* KInCl3 in R3, Br substituting for Cl (site 2 of 2), 8.33% Br: MGGAC calculated widest gap near the Fermi level 2.857 eV, calculated gap between filled and empty levels 2.857 eV
* monoclinic Sr₂Zn₂In₃Ga₃ in C2: GGA-PBEsol density of states within about 0.4 eV of the Fermi level 0.328 states/eV per atom, shear modulus (Hill average) 24.76 GPa, Young's modulus (Hill average) 63.84 GPa, highest zone-centre vibration of the computed cell 224.9 cm⁻¹, energy of mixing from SrZnIn3 and SrZnGa3 in the I4mm structure 26.57 meV/atom, Poisson's ratio (Hill average) 0.289
* rhombohedral TaS₂ in R-3m, substitutional Sn impurity at the Ta site, substituted fraction x = 1/8: GGA-PBEsol (remark: doubtful: it includes the strain energy of another functional's geometry) substitution energy 3.76 eV
* (11-20) trigonal CoPdNi₂ surface in P3m1, 3.9 Å thick layer: GGA-PBEsol work function 4.67 eV